Simulation summary

Task: estimate the r2SCAN+rVV10 result for substitutional Zr on the Ca site in calcium-intercalated graphite (CaC6) (1 in 8).
Answer: density of states within about 0.4 eV of the Fermi energy 0.175 states/eV per atom